Crystal  Symmetry  Method  Long-time d-shell moment in the paramagnet (maximum over sites) [μB]  Largest instantaneous d-shell magnetic moment [μB]  Effective mass enhancement
Rh-Co compound Rh2Co  C2/m  PBEsol+DMFT  0.954  1.730  1.883